Simulation summary

compound  space group  functional  result
Fr2Ag2ZrSe4  C222  HSE06  theoretical band gap 2.63 eV
Er2CoGe2  C2/m  r2SCAN  mean Bader charge on erbium atoms 1.52 e; mean Bader charge on cobalt atoms -0.70 e; mean Bader charge on germanium atoms -1.16 e
CsSnMoF6  Imma  r2SCAN+U  net magnetic moment μ 0.00 Bohr magnetons per atom
Li3AgAt4  I-42m  r2SCAN+rVV10 shifted to the HSE06 gap  no(589 nm) 2.10; refractive index nc at 589 nm 2.09